- Zr-Ag-Zn compound ZrAgZn [P6₃/mmc], (213̄0) face: r2SCAN meta-GGA work function 4.57 eV
- GeV2O4(OH)2 [Pnma]: r2SCAN meta-GGA volume 9.1 Å³/atom
- Sc-Cu-Al compound ScCu₂Al [Fm3̄m]: r2SCAN meta-GGA shear modulus 57 GPa, Young's modulus 147 GPa
- NaBiS₂ (sodium bismuth sulfide) [C2/c], neutral Bi-site vacancy, Bi-rich: r2SCAN+rVV10 formation energy 3.61 eV
- (001) C₂H₆ON₂ surface [P2₁/c]: r2SCAN+rVV10 ionization potential 5.70 eV
- barium scandium chloride Ba₂ScCl₇ [P4₂/m]: r2SCAN meta-GGA formation energy -2.69 eV/atom
- InSb2Se [P-1], (010) surface: r2SCAN+rVV10 semilocal electron affinity 4.21 eV, semilocal ionisation energy 4.84 eV
- sodium rhenium nitride NaReN₂ [R3m]: r2SCAN meta-GGA formation energy -0.49 eV/atom